{"compound": "PbBi2Te4", "system": "sheet, two layers, turned 180°, Te over a deeper Te", "method": "rev-vdW-DF2", "remark": "doubtful", "ionization energy [eV]": 5.22}
{"compound": "WSe2", "system": "sheet, two layers, parallel, Se over a hollow", "method": "LDA", "remark": "doubtful", "ionization energy [eV]": 5.16}
{"compound": "SnS2 (tin sulfide)", "system": "two-dimensional crystal, 2L, θ = 180°, S atop Sn", "method": "HSE06", "ionization energy [eV]": 7.32}
{"compound": "InSe (indium selenide)", "system": "two-dimensional crystal", "method": "r²SCAN", "ionization energy [eV]": 6.30}